Formula, Space group, Case, Method, Remark, Result
sapphire (alumina), -, "calcium-for-aluminum substitution adjacent to an oxygen monovacancy (CaAl–VO), charge 0, spin 1/2, about C1 symmetry, nucleus: O with 4 Al at 1.85 to 1.98 Å, 1.96 Å from the atom with the most spin", r2SCAN on HSE06 geometries, in a test radical the isotropic part was over 25% off the all-electron value, "isotropic hyperfine parameter a for ¹⁷O -50.9 MHz; axial component of the ¹⁷O hyperfine tensor, (A∥ − A_iso)/2 -7.40 MHz"
rutile TiO2, P42/mnm, "Fe on Ti's site, net spin 5 μB at charge -1 and 4 μB at charge -2", HISS, depends on the cell's size; this method missed its lab check, (-2/-1) charge transition level above the VBM 2.93 eV; (-2/-1) charge transition level below the CBM 1.23 eV
O diffusion along the coincidence interface of Ir(111) with Ta-terminated WC-type TaN(0001), -, "matched at 16:13 surface cells, rotated by 13.9°, TaN strained by 2.7% and 2.7%", r2SCAN meta-GGA, this method missed its lab check; an idealized interface, "relative energy of substitutional O, referenced to the most stable O state there 1.13 eV; energy of interstitial O above the most favourable O configuration there 0.00 eV"
diamond-cubic germanium, -, "gallium substitutional adjacent to the vacancy (GaGe–VGe), at the measured lattice, charge 0, spin 1/2, about Cs symmetry, nucleus: Ge with 3 Ge at 2.47 to 2.48 Å, with the most spin", PBEsol on HSE06 geometries, "sensitive to the k-mesh; rough, as it's sensitive to the k-mesh; the isotropic part lacks core polarization", ⁷³Ge isotropic HF parameter a -122 MHz; b(⁷³Ge) (hyperfine tensor with A∥ = a + 2b) -8.53 MHz
amorphous InGaZnO_x (In/Ga/Zn molar ratio 5/1/6), -, "In atom (bonded to 5 O; 3.52 Å from the defect) at interstitial H (charge -1; as H on metal; nearest metals Zn at 1.6 Å, In at 2.0 Å, In at 3.3 Å, In at 3.3 Å and Zn at 3.4 Å)", r2SCAN meta-GGA, "not checked against measurements; a learned potential made the glass; usually not the lowest form at this charge; without the cell's charged background, about 0.2 eV higher per unit of positive charge; with the core hole its sign may differ", "In 1s XPS binding energy shift (initial-state approximation) referenced to the mean of all In sites in the defect-free film 0.03 eV; In 1s BE shift (initial state only, same atom, defective minus pristine) -0.04 eV"
decomposition of Co(CO)(NO)* to Co(NO)* + CO* on O-covered Al/Co-terminated CoAl(110) at 11.0 O/nm², -, supercell area of 0.91 nm², harmonic transition-state theory on optB88-vdW//rev-vdW-DF2, "the same calculation in rev-vdW-DF2 missed its lab check on clean surfaces' barriers; the surface itself rearranges; the layer rearranges into a higher form than its reference, and a lower one may exist; the program warned about an electronic state", "log10 of the reverse rate constant in s⁻¹ at 300 °C, per site at unit coverages 3.7"
In-Zn-O in the amorphous phase (In:Zn at. ratio 5:1), -, "O atom (bonded to 4 In at 2.08 to 2.27 Å), sample 3, generated by quenching, no defect introduced", LAK on r2SCAN geometries, such values missed their lab check; a learned potential made the glass, ¹⁷O quadrupolar coupling constant C_Q -2.37 MHz
ZrN, Fm-3m, "Mg migration by the vacancy mechanism, on Zr's site, paired with a vacancy of Zr, rich limits set by the pure elements or spontaneous vacancies, ignoring other compounds", PBEsol on r2SCAN geometries, the same calculation in r2SCAN missed its lab check; diffusion in real samples may be far faster, diffusion activation energy at the equilibrium vacancy concentration under Zr-rich conditions 7.19 eV; diffusion activation energy at the equilibrium vacancy concentration under N-rich conditions 4.22 eV
Ir(100) with adsorbed CH3C(O)2CHC(CH2)O, -, -, optB88-vdW//rev-vdW-DF2, the same calculation in rev-vdW-DF2 missed its lab check, "ΔE_form with CH4, H2O and H2 gases as the energy reference 4.07 eV"
the reaction Ru(EtCp)(dmpd)* → Ru(cyclo[C(CHCH3)CHCHCHCH])(dmpd)* + H* on Ru(0001) precovered with 7.5 CO per nm², -, "1.59 nm² cell, dmpd: 2,4-dimethylpentadienyl", optB88-vdW//rev-vdW-DF2, the same calculation in rev-vdW-DF2 missed its lab check on clean surfaces' barriers; any barrier to entering the layer is left out, "apparent activation barrier, referenced to the gas-phase reactant -1.28 eV"
a Si vacancy near the interface of Si4O5N2 on Si(001), -, 3.4 Å into the Si from interface 1, HISS, one site in one model; a nearby site is lower; a lower state of another sort isn't counted; a broken-symmetry spin state; the same calculation in HSE06 missed its lab check, (+1/0) charge transition level above the Si VBM 0.19 eV; (0/-1) charge transition level above the Si VBM 1.08 eV
In-Zn-O in the amorphous phase (In:Zn at. ratio 1:5), -, "Zn atom (bonded to 4 O; 3.97 Å from the defect) at an O vacancy (charge 0; the missing O was bonded to 1 In and 3 Zn; nearest metals Zn at 1.3 Å, Zn at 1.5 Å, Zn at 2.1 Å, In at 2.6 Å and In at 3.4 Å)", LAK on r2SCAN geometries, such values missed their lab check; a learned potential made the glass; includes a lasting rearrangement of the glass, ⁶⁷Zn quadrupole coupling constant (C_Q) 24.0 MHz
gas-phase conversion of WF6 to W(CH3S)F5 via protonolysis by CH3SH with release of HF, -, -, transition-state theory with Eckart tunneling on ωB97M-V//ωB97X-D3(BJ), this method missed its lab check on rates, common logarithm of the high-pressure limiting rate coefficient in cm³ molecule⁻¹ s⁻¹ at 100 °C -28.1; common logarithm of the high-pressure limiting rate coefficient in cm³ molecule⁻¹ s⁻¹ at 200 °C -25.2; common logarithm of the high-pressure limiting rate coefficient in cm³ molecule⁻¹ s⁻¹ at 300 °C -23.2; common logarithm of the high-pressure limiting rate coefficient in cm³ molecule⁻¹ s⁻¹ at 400 °C -21.8
LiNbO3, R3c, "(10-11) surface, LiNbO3-type structure, 16.9 Å slab, with a stepped cut in a cell of 5.50 × 9.11 Å at 94°, on one of the slab's two faces, for the O atom 1.07 Å below the outermost atom", r2SCAN meta-GGA, "may depend on the slab's thickness; the slab may have begun to change phase, so it may depend on the thickness", net Bader charge -1.24 e; shortest oxygen-niobium distance 1.899 Å
"cleavage of hydrogen from surface-bound CH3NH, with CH3N and H both staying adsorbed, on Ni2Al3(10-11) terminated by aluminum", -, -, RPBE//rev-vdW-DF2, -, activation barrier relative to the adsorbed reactant 1.69 eV
pristine Co(0001), -, "C atom (in CH3; bonded to 3 H, and to 3 Co of the surface) of the adsorbed product of the step GaMe3 → GaMe2* + Me*, θ = 1.19 nm⁻²", r2SCAN ΔSCF on r2SCAN+rVV10 geometries, not checked against measurements; the product may have lower forms, "work-function-corrected C 1s BE shift (adsorbate-free surface Φ added) relative to C coordinated to 3 H and one Ga in trimethylgallium (TMG) vapor -0.79 eV; initial-state part of the C 1s shift (relative to C bonded to 3 H and Ga in gaseous GaMe3, after adding the adsorbate-free surface's work function) 2.24 eV; final-state (screening) part of the C 1s shift (relative to C bonded to 3 H and Ga in gaseous GaMe3, after adding the adsorbate-free surface's work function) -3.03 eV"
InGaZnO4 quenched into the amorphous state at 3 K ps⁻¹, -, "O atom (bonded to 2 In and 1 Ga; to 2 In and 2 Ga without the defect; 3.17 Å from the defect) at an O vacancy holding one H (charge -1; as H on metal; the missing O was bonded to 1 In, 1 Ga and 2 Zn; nearest metals Zn at 1.3 Å, Ga at 1.9 Å, Zn at 1.9 Å, In at 2.6 Å and Ga at 3.2 Å)", r2SCAN meta-GGA, "such values missed their lab check; a learned potential made the glass; it may ionize in a larger cell; metals trap two of the electrons, and in HSE06 such forms are almost never as stable as charge +1", ¹⁷O quadrupolar coupling constant C_Q -3.91 MHz; EFG asymmetry parameter η 0.88
second transition state in the aqueous cleavage of the Ge-Ge bond of Ge(GeH3)(OH)2-GeH3 (a cluster model of germanium) by HF, -, "4 further explicit waters, etchant at 1 mol/L, associative path; at this point: Ge-Ge breaks", ωB97M-V/SMD//B3LYP-D4, -, Ge-Ge Wiberg bond order (bond to the leaving group) 0.12; IAO atomic charge at the Ge centre 1.35 e; intrinsic atomic orbital (IAO) charge of the departing germanium -0.35 e
elementary step MoO2F2* → MoOF2* + O* on O-covered Mo(110) with 10.7 preadsorbed O atoms per nm², -, supercell area of 1.12 nm², r2SCAN+rVV10//rev-vdW-DF2, "the same calculation in rev-vdW-DF2 missed its lab check on clean surfaces' barriers; the layer has a lower arrangement that the search missed; the barrier may be far too high, as the path may not begin at the reactant's lowest pose; the layer rearranges into a higher form than its reference, and a lower one may exist", "apparent activation barrier, referenced to the gas-phase reactant -2.01 eV"
In-Zn-O in the amorphous phase (In:Zn at. ratio 2:1), -, "O atom (neighbours Zn at 1.97 Å (which has 4 O), Zn at 1.98 Å (4 O), In at 2.06 Å (4 O), In at 2.35 Å (6 O)), no defects, quench #5, broadening = 1 eV, energy calibrated to expt. ZnO peak", r2SCAN with half a core hole, such values missed their lab check; a learned potential made the glass, O K-edge onset energy (σ = 0.25 Mb) 531.11 eV; center of gravity of the O K-edge absorption from 528 to 548 eV 538.77 eV; O K-edge XAS peak position (1st of 3 peaks) 535.7 eV; energy position of oxygen K-edge XANES peak 2 of 3 539.0 eV; energy of the 3rd of 3 peaks in the O K-edge XAS spectrum 541.6 eV
orthorhombic (Pca2_1) Hf0.5Zr0.5O2(001) ferroelectric capacitor with Ti-terminated TiN(111) electrodes at zero bias, -, "8 cation planes thick, ordered alloy, rock-salt TiN strained to fit the film, abrupt single-domain model, polarization counted from cubic fluorite, with 1/2 O removed and 1/2 N added for each outermost cation at its top interface, polarized toward the top interface", LDA on r2SCAN+rVV10 geometries, not checked against measurements; the film became distorted at an interface, internal electric field along the film normal (positive along the polarization) -2.4 MV/cm
Al on Zr's site near the interface of amorphous ZrO2 on amorphous Al2O3, -, "2.7 Å into the amorphous ZrO2 from interface 1, at a site bonded to 8 O", HSE06 hybrid DFT, one site in one model; includes a wider rearrangement of the stack; involves a charge at which the stack's own anions bond to each other; not converged with the cell's size; this method missed its lab check; includes rebonding, configuration coordinate displacement ΔQ for the +1/-1 transition 13.6 amu^½ Å
amorphous In-Zn oxide (In:Zn = 1:1), -, "Zn atom (neighbours O at 1.93, 1.94 and 1.97 Å; H at 1.67 Å; nearest metal Zn at 2.72 Å; 1.67 Å from the defect) at an O vacancy holding two H (charge 0; as two H on metals; the missing O was bonded to 3 In; nearest metals In at 1.9 Å, In at 2.3 Å, In at 2.4 Å, Zn at 3.2 Å and Zn at 3.3 Å)", r2SCAN ΔSCF, not checked against measurements; a learned potential made the glass; includes a lasting rearrangement of the glass, Zn 2p core-level binding energy shift relative to the Zn average in the defect-free film -0.17 eV
Ti5Si3, P63/mcm, "Br trapped at a vacancy of Si, Br next to 9 Ti and 2 Si", RPBE on rescaled r2SCAN geometries, not checked against measurements, "binding energy of interstitial bromine to the vacancy excluding ZPE (positive for attraction) 1.73 eV; energy released when the vacancy captures an interstitial Br atom (positive if exothermic, with r²SCAN zero-point correction) 1.74 eV"